| Crystal | Symmetry | Functional | Remark | net spin moment [Bohr magnetons per atom] | lab value |
|---|---|---|---|---|---|
| Y7Cu2Te2 | Imm2 | r²SCAN | the magnetic order is undecided | 0.00 | - |
| orthorhombic chromium monoboride | - | r²SCAN | - | 0.00 | - |
| CaScGaO4 | R3m | r²SCAN | - | 0.00 | - |
| B2La3N3 | No. 10 | HSE | - | 0.00 | - |
| As2BaO8Sr2 | No. 166 | r²SCAN | - | 0.00 | - |
| dolomite-type B2BaO6Sn | - | HSE | - | 0.00 | - |
| BC3Ti4 | No. 221 | r²SCAN | - | 0.00 | - |
| ordered CaHg0.5Zn0.5S2 | No. 121 | r²SCAN | - | 0.00 | - |
| Fe3Ir4 | No. 139 | r²SCAN | the magnetic order is undecided | 0.40 | - |
| Ta4NiAl | P4/mcc | r²SCAN | - | 0.00 | - |
| Ni5PSi | No. 123 | r²SCAN | - | 0.00 | - |
| Al5C3N | No. 186 | r²SCAN | - | 0.00 | - |
| MgRh3 | Imm2 | revTPSS | - | 0.00 | - |
| Cr3FeMn2O8 | No. 166 | r²SCAN+U | - | 0.00 | MnFe0.5Cr1.5O4 (alloy, spinel, Fd-3m): saturation moment per atom 0.114 μB |
| Rh3Sn5Y2 | No. 36 | r²SCAN+rVV10 | - | 0.00 | - |
| B6Co21Sc2 | No. 225 | r²SCAN | - | 1.00 | - |
| La4O | No. 221 | r²SCAN+rVV10 | - | 0.08 | - |
| rock-salt InN | Fm-3m | r²SCAN | - | 0.00 | - |
| Ca4CdSe5 | R3m | r²SCAN+rVV10 | - | 0.00 | - |
| TaRuPd2 | I4/mmm | r²SCAN | - | 0.21 | - |
| NaO2Ta | No. 194 | r²SCAN | - | 0.00 | - |
| BiIrO4 | No. 14 | r²SCAN | the magnetic order is undecided | 0.00 | - |
| C22F14 (tetradecafluoropentacene) | No. 12 | r²SCAN+rVV10 | - | 0.00 | - |
| SiTe | P-3m1 | r²SCAN+rVV10 | - | 0.00 | - |
| L12 GeNi3 | - | GGA-PBEsol | - | 0.00 | - |
| Mg2N2Zn | No. 139 | r²SCAN | - | 0.00 | - |
| Ca4Fe3O24Si8Zn | No. 3 | r²SCAN+U | the magnetic order is undecided | 0.10 | - |
| In2Mg2Te5 | No. 5 | r²SCAN+rVV10 | - | 0.00 | - |
| BaNiO5Tb2 | No. 71 | r²SCAN+U | 4f moments left out | 0.00 | - |
| Ca3NbO32V12 | No. 12 | r²SCAN+U | the magnetic order is undecided | 0.15 | - |
| Ni6AlSi | P4/mmm | r²SCAN | - | 0.15 | - |
| AgCa2Pt2 | No. 71 | r²SCAN | - | 0.00 | - |